Simulation summary

V_O–N complex near the a-Al2O3/a-In3GaZn2O8 interface, z = 0.4 Å into amorphous Al2O3, with z = 0 at interface 2; TASK (remark: one site in one model; includes a wider rearrangement of the stack; the same calculation in HSE06 missed its lab check); transition level above valence band of amorphous In3GaZn2O8 (+4/+2) 0.60 eV; transition level above valence band of amorphous In3GaZn2O8 (+2/-1) 0.83 eV